## In$_5$SnBi (P4/mmm, #123)
r2SCAN results
V$_{zz}$ at the Sn nucleus: 5.90 ×10²¹ V/m²
EFG asymmetry (Sn): 0.00
V$_{zz}$ at the Bi nucleus: 26.0 ×10²¹ V/m²
EFG asymmetry (Bi): 0.00
size of the Bi NMR quadrupolar coupling C$_Q$: 265 MHz
highest-frequency Bi NQR line: 44.2 MHz

## KNpH$_2$Cl$_8$ (P$\bar{1}$, #2)
r²SCAN+rVV10 results
magnetic moment: 0.00 Bohr magnetons per atom

## Y$_4$CuS$_3$ (Cmmm, #65)
r2SCAN results
E$_f$: -1.75 eV atom⁻¹

## Cu$_4$Au$_4$Al$_3$ (I4/mmm, #139)
r2SCAN results
R at λ = 450 nm: 57 %
R at λ = 550 nm: 69 %
R at λ = 633 nm: 78 %
R at λ = 650 nm: 78 %

## Y$_3$Ga$_5$Al$_6$ (Pmmn, #59)
r2SCAN results
density of states at the Fermi level: 0.20 per eV per atom

## As$_2$TeSe$_2$ (R$\bar{3}$m, #166)
r²SCAN+rVV10 results
rate of change of the band gap with pressure: -103 meV/GPa
theoretical volumetric deformation potential of the energy gap: 3.31 eV
theoretical logarithmic volume derivative of the minimum direct bandgap: 3.23 eV
bulk modulus −V(∂P/∂V): 32.3 GPa

## La$_3$Au$_4$Zn$_2$ (Amm2, #38)
r2SCAN results
shear modulus G: 23.2 GPa
modulus of elasticity: 63.3 GPa
Poisson's ratio: 0.37
crystal density: 10.5 g/cm³
bulk modulus −V(∂P/∂V): 78.7 GPa
A$_U$: 0.53

## strontium hexafluorosilicate (SrSiF$_6$) (Fm$\bar{3}$m, #225)
r2SCAN results
shear modulus G: 22.1 GPa
modulus of elasticity: 58.8 GPa
Poisson's ratio: 0.33
crystal density: 2.77 g/cm³
bulk modulus −V(∂P/∂V): 58.3 GPa
A$_U$: 9.1